First-principles data

the reaction Rh(cyclo[CCHCHCHCH])(C2H4)2* → Rh(C2H4)2* + cyclo[CCHCHCHCH]* on Rh(211) by RPBE//rev-vdW-DF2 (remark: this method puts whole depositions too far uphill; a pose with a barely broken bond is lower) => reaction energy with each species adsorbed separately -0.04 eV
a-Al2O3 with 7.2 F/nm², ligand transfer F* + AlCl(CH3)2 → Cl* + AlF(CH3)2, which hands Cl to a top Al atom (originally bonded to 2 O and 2 F), 1.11 nm² cell by RPBE//r²SCAN+rVV10 (remark: not checked against measurements; one patch of a glass that a learned potential made; the surface is metastable, as it has a lower form) => E_ads before reaction (negative = bound) -0.91 eV, ΔE (separated reactants → separated products) 0.08 eV, energy of the adsorbed product state with respect to the separated reactants -0.21 eV, ΔE_des of the gaseous product 0.29 eV
CH3CHCH2 adsorbed on the Al/Sc-terminated Al3Sc(111) surface by rev-vdW-DF2 (remark: this method missed its lab check) => binding energy to the surface (negative if bound) -0.87 eV, formation energy ΔE_f with respect to gaseous CH4 and H2 1.96 eV
isolated neutral P–Se atom pair, lowest electronic state found, positive if the Se end is positive by scalar-relativistic r²SCAN => dipole moment at a separation of 1.1 Å 1.30 D, dipole moment at a separation of 1.2 Å 1.13 D, dipole moment at a separation of 1.3 Å 1.01 D, dipole moment at a separation of 1.4 Å 0.90 D, dipole moment at a separation of 1.5 Å 0.80 D, dipole moment at a separation of 1.6 Å 0.67 D
PH2 adsorbed at the (011) face of PtSi with Si termination (axis convention b < a < c) by rev-vdW-DF2 (remark: this method missed its lab check) => formation energy ΔE_f with respect to gaseous PH3 and H2 -1.02 eV
vacancy-compensated Sc-doped Pca2₁ HfO2, Sc on 6.25% of cation sites and vacancies on 1.56% of O sites, (001) film at +1% biaxial strain, one quasi-random Hf30Sc2O63 cell, single domain, axis 1 the long one and 3 along the polarization as counted from fluorite by DFT-PBEsol (remark: not checked against measurements) => elastic stiffness coefficient c44 (Voigt notation) 83 GPa, elastic stiffness coefficient c55 (Voigt notation) 78 GPa, elastic stiffness coefficient c66 (Voigt notation) 112 GPa
ZnO:In (P6₃mc) with [In] = 8.8×10²⁰ cm⁻³ (2.08% of Zn sites), periodic array of neutral dopants, at the undoped r2SCAN lattice, no spin-orbit coupling by TASK on r²SCAN geometries (remark: the same calculation in HSE06 missed its lab check) => Moss–Burstein shift from rigid-band filling of the pure host to the same electron concentration 1.097 eV, optical effective mass for the same electron doping modeled by a rigid Fermi-level shift in the undoped host 0.432 m_0, unscreened plasma energy E_p for an equal density of conduction electrons in the frozen band structure of the undoped crystal 1.68 eV
adsorbed TaF2 on Si-terminated TaSi2(10-12) by rev-vdW-DF2 => total net Bader charge summed over the adsorbate atoms 0.44 e, work-function difference between the surface with and without the adsorbate, one adsorbate per 1.53 nm² 0.30 eV, harmonic ν_max of the adsorbate 606 cm-1
cubic BN, Fe_i, charge +2, no free-carrier scattering, 1e20 defects/cm³ by PBEsol (partly with r²SCAN force constants) + T-matrix and Boltzmann transport (remark: the same calculation in r2SCAN missed its lab check on dopants that give free carriers; the defect's scattering is probably a little low; from a small supercell, whose images affect the defect strongly; rough, as an atom is too loosely held to be harmonic) => average defect scattering rate of 3 THz phonons from the force-constant difference alone 82 ns⁻¹, average defect scattering rate of 4 THz phonons from the force-constant difference alone 51 ns⁻¹, average defect scattering rate of 6 THz phonons from the force-constant difference alone 370 ns⁻¹, average defect scattering rate of 8 THz phonons from the force-constant difference alone 100 ns⁻¹, average defect scattering rate of 12 THz phonons from the force-constant difference alone 160 ns⁻¹, average defect scattering rate of 16 THz phonons from the force-constant difference alone 160 ns⁻¹
adsorbate-free Ir(111), surface Ir atom (bonded to 9 Ir, and to Mo of the adsorbate; 0.1 Å above the adsorbate-free surface's top heavy atom) beside reacted MoOCl4 (split into Cl3MoO (on Ir) and Cl (on Ir)), coverage 0.98 per nm² by r²SCAN+rVV10 (remark: other products may be lower) => length of the shortest iridium–iridium bond 2.62 Å, max. Ir-Ir bond distance 2.86 Å, surface–adsorbate Ir–Mo bond length 2.39 Å
CH3C(CH)NCCHN(ads) → CH3C(CH)NC(ads) + HCN(ads) on mixed-terminated (Co/Si) CoSi(100) by r²SCAN+rVV10//rev-vdW-DF2 (remark: not checked against measurements; the slab's lower magnetic state isn't used) => reaction energy with each species adsorbed separately 0.21 eV
Pca2_1 HfO2:(Al,Y) with 6.25% Al and 6.25% Y on the cation sublattice and 3.12% charge-compensating V_O on the O sublattice, stress-free, one quasi-random Hf28Al2Y2O62 cell, uniform polarization reversal through the tetragonal structure by HSE06 on r²SCAN+rVV10 geometries (remark: not checked against measurements; the polar phase is strongly distorted; the tetragonal structure is distorted; the reversed state isn't stable) => barrier for reaching the tetragonal structure 11.3 meV per formula unit
gaseous Ni(C6H14PSe2)2 (C6H14PSe2 has SMILES CC(C)P(=[Se])([Se-])C(C)C), from the crystal with space group P21/c, 2 formula units per primitive cell by r²SCAN on an unrelaxed geometry taken from a crystal => energy of the S = 1 state relative to the S = 0 state 50 kJ/mol
trifluoroacetylacetone (enol) adsorbed on β-Si3N4(0001) with 6.0 NH2 and 6.0 NH per nm², coverage 0.67 per nm², reacted: split into C5H4O2F3 (unbound) and H (on N), 1 O-H bond opened by HSE06-D3//r²SCAN+rVV10 (remark: not checked against measurements; other products may be lower) => ΔE_ads, reactive, from the gas phase (exothermic < 0) -0.94 eV
amorphous In-Ga-Zn-O (In:Ga:Zn = 1:2:1), Ga atom (bonded to 4 O; 3.28 Å from the defect) at an O vacancy holding one H (charge -1; as H on metal; the missing O was bonded to 1 In, 2 Ga and 1 Zn; nearest metals Ga at 1.6 Å, In at 1.8 Å, Ga at 2.1 Å, Zn at 2.6 Å and Zn at 3.6 Å) by HSE06 on r²SCAN geometries (remark: such values missed their lab check; a learned potential made the glass; metals trap two of the electrons, and in HSE06 such forms are almost never as stable as charge +1) => quadrupole interaction constant C_Q of the ⁷¹Ga nucleus -10.3 MHz
amorphous In-Ga-Zn-O (In:Ga:Zn = 2:1:2), Zn atom (bonded to 4 O; to 5 O without the defect; 2.44 Å from the defect) at an O vacancy (charge +2; the missing O was bonded to 2 In, 1 Ga and 1 Zn; nearest metals Ga at 2.1 Å, Zn at 2.4 Å, In at 2.4 Å, In at 2.6 Å and Ga at 3.2 Å) by HSE06 on r²SCAN geometries (remark: such values missed their lab check; a learned potential made the glass) => ⁶⁷Zn quadrupolar coupling constant C_Q 18.3 MHz